DFT results

We ran PBE0 on a Be–Li defect pair (Be_{Ga}–Li_{i}) in beta-gallia and found that its transition level above valence band (+1/0) is 0.91 eV.
We ran HSE06 hybrid DFT on H in an interstitial position (H_{i}) in HfSnSi2O7 (space group C2, No. 5) and found that its transition level above valence band (+1/-1) is 2.13 eV and its transition level below conduction band (+1/-1) is 2.03 eV.
We ran r2SCAN meta-GGA on La on Hf's site next to Mg on Hf's site in HfO2 (space group Pca21) and found that its transition level above valence band (0/-1) is 0.22 eV and its transition level above valence band (-1/-3) is 0.91 eV.
When substitutional S on the N site (S_{N}) in barium azide (Ba(N3)2) (space group P21/m, No. 11) (on the 2e position, fractional coordinates 0.78, 0.25, 0.58) is calculated with r²SCAN with HSE06 band edges (remark: further charges may be stable), the transition level above valence band (+1/0) is 2.08 eV, the transition level below conduction band (+1/0) is 3.02 eV, the transition level above valence band (0/-1) is 2.72 eV and the transition level below conduction band (0/-1) is 2.37 eV.
We ran HSE06 hybrid DFT on an O monovacancy (V_{O}) in orthorhombic magnesium metasilicate perovskite (Wyckoff position 8d at (0.2, 0.55, 0.7)) and found that its transition level above valence band (-1/-2) is 6.93 eV and its transition level below conduction band (-1/-2) is 1.00 eV.
When substitutional N on the Te site (N_{Te}) in CuAlTeSe (space group Cc, No. 9) is calculated with r²SCAN with HSE06 band edges, the transition level above valence band (0/-1) is 0.07 eV and the transition level below conduction band (0/-1) is 2.09 eV.
We ran HSE06 hybrid DFT on an O interstitial (O_{i}) in alpha-lithium orthoborate and found that its transition level above valence band (+1/0) is 0.35 eV, its transition level below conduction band (+1/0) is 6.92 eV, its transition level above valence band (0/-2) is 3.18 eV and its transition level below conduction band (0/-2) is 4.09 eV.
We ran HSE06 hybrid DFT on a Ti monovacancy (V_{Ti}) in Cs3LiTi7O16 (space group P1, No. 1) (site 1a: 0.2 0.1 0.62) and found that its transition level above valence band (+1/0) is 1.40 eV, its transition level below conduction band (+1/0) is 3.16 eV, its transition level above valence band (0/-1) is 1.45 eV and its transition level below conduction band (0/-1) is 3.10 eV.